* MoH2Cp2 adsorbed on Si-terminated tetragonal MoSi2(112) precovered with 4.8 CH3 per nm², supercell area of 1.65 nm²: RPBE//rev-vdW-DF2 (remark: a rough estimate, and no saddle) molecular penetration barrier of the covering layer, gas-phase reference 2.29 eV
* Ti(N(CH3)2)2Cl2 adsorbed on Al-terminated Al3Ti(110) precovered with 2.9 CH3CH(CH2)CH3 per nm², supercell area of 1.4 nm²: RPBE//rev-vdW-DF2 (remark: the search may have missed a lower arrangement of the layer; a rough estimate, and no saddle; the path's top lies elsewhere) molecular penetration barrier of the covering layer, gas-phase reference 3.11 eV
* IrH(PF3)4 adsorbed on Si-terminated IrSi(011) (axes b < a < c) precovered with 5.1 Cl per nm², 1.57 nm² cell: rev-vdW-DF2 (remark: a rough estimate, and no saddle; the path's top lies elsewhere) molecular penetration barrier of the covering layer, gas-phase reference 0.70 eV
* Si₂H₆(ads) on C54-TiSi₂(111) (Si-term., 5.9 I/nm² preadsorbed), supercell area of 1.36 nm²: rev-vdW-DF2 (remark: the layer has a lower arrangement that the search missed; a rough estimate, and no saddle) molecular penetration barrier of the covering layer, gas-phase reference 0.19 eV